DFT results

r2SCAN+rVV10 predicts that KTlZnCl4 (P21/m) has an atomic volume of 28 A^3/atom.

r2SCAN+rVV10 gives Ag2MgSnSe4 (I-42m) a Pugh's ductility index (B/G) of 4.42, a compressional wave velocity of 3.60 km s⁻¹, a v_t of 1.50 km s⁻¹, an average sound velocity of 1.70 km s⁻¹, a Debye temperature θ_D of 169 K and a minimal lattice thermal conductivity (k_min) of 0.41 W/mK.

DFT (r2SCAN) gives ZrCuGe2 (P4/nmm) a plasma energy ħω_p of 4.53 eV, an rms electron group velocity at E_F of 5.73 ×10⁵ m/s, an interconnect figure of merit ρλ of 14.7 ×10⁻¹⁶ Ω m², a smallest principal plasma frequency of 3.55 eV, a maximum Drude plasma frequency of 4.95 eV and an electrical resistivity times electron mean free path (ρ·λ) for transport along the best axis of 12.6 ×10⁻¹⁶ Ω m².

DFT (r2SCAN) gives RhPt4Zn5 (P4/mmm) a ratio of absorption cross-section to particle volume for a small sphere suspended in water at wavelengths of 400 to 700 nm of 21 μm²/μm³ and a ratio of absorption cross-section to particle volume for a small sphere suspended in water at wavelengths of 700 to 1350 nm of 5.1 μm²/μm³.